- Au3Cu (space group R-3m, rhombohedral), (11-20) surface plane, film thickness 5.7 Å: DFT (r2SCAN) (remark: doubtful) electronic density of states near the Fermi level (within about 0.2 eV) 0.274 states/eV per atom
- Ta3MoS6Se2 (space group Imm2, orthorhombic), N incorporated on the S sublattice (site 2 of 3), 1 out of 12: PET-MAD-S 1.6 (machine-learned potential) (remark: doubtful: it includes the strain energy of another functional's geometry) energy of substitution 1.27 eV
- V7Ir (space group I4/mmm, tetragonal), neutral Ir-site vacancy, 32 atoms/cell: DFT-PBEsol electronic density of states near the Fermi level (within about 0.4 eV) 1.125 states/eV per atom
- Fe4Pt2Pd5Ni5 (space group Cm, monoclinic): DFT-PBEsol E_form -0.09 eV per atom
- B2S2O9 (space group C2, monoclinic), nanosheet, 3-layer-thick film: rVV10 calculated direct gap Eg,dir 6.505 eV
- TiCo (space group Pnma, orthorhombic), (1 0 0) surface plane, film thickness 7.8 Å: DFT (r2SCAN) mean nearest-neighbour distance 2.383 Å, slab thickness between the outermost nuclei 6.834 Å, shortest interatomic contact 2.365 Å
- Rb2GeClI3 (space group Immm, orthorhombic): rSCAN electron effective mass m* 0.13 mₑ
- Au3Ag8 (space group C2/m, monoclinic), (1 0 0) surface plane, film thickness 4.4 Å: hybrid DFT (HSE06) (remark: doubtful) WF 4.40 eV